Computed values

CaBe2As2 in P-3m1 / r2SCAN / B0 75 GPa
ScGeSb in P4/nmm / r2SCAN+rVV10 / B0 85 GPa
TlAlW2O8 in P-3m1 / r2SCAN+rVV10 / B0 51 GPa
trirutile Ta2VO6 / r2SCAN+U / B0 206 GPa
pyrite-type CdS2 / r2SCAN / B0 67 GPa
Li2ZnSnS4 in I-4 / r2SCAN+rVV10 / B0 45 GPa
Ti6MnFe14Si7 in R-3 / r2SCAN / B0 243 GPa
Y16Cu2P8S7 in P-3m1 / r2SCAN / B0 91 GPa
CrVO4 in Cmmm / r2SCAN / B0 250 GPa [observed: CrVO4 (CrVO4-type, Cmcm): bulk modulus = 63 GPa]
Hf3Se4 in P63/mmc / r2SCAN+rVV10 / B0 59 GPa
Cu2HfTe3 in C2/m / r2SCAN+rVV10 / B0 51 GPa
HgCdTe2 in I-42d / r2SCAN+rVV10 / B0 43 GPa
MgTiTeO6 in P42nm / r2SCAN+U / B0 185 GPa
Cu2In2O5 in Pna21 / r2SCAN+U / B0 146 GPa
MnRhO4 in P21/c / r2SCAN+U / B0 236 GPa
Al2(CN2)3 in R-3c / r2SCAN+rVV10 / B0 114 GPa